Calculated properties

Compound & Space group & Case & Functional & D(E) averaged from about 0.2 eV below to about 0.2 eV above EF [states/eV per atom] & Mean Fermi speed [10⁵ m/s] & Strain energy per atom [meV per atom] & Direction-averaged in-plane stress σip (positive for tension) [GPa] \\
\hline
SrAu₂ & No. 191 & (0001) biaxial strain, ε = -1.5% & PBE & 0.336 & 7.901 & 5.277 & -2.051 \\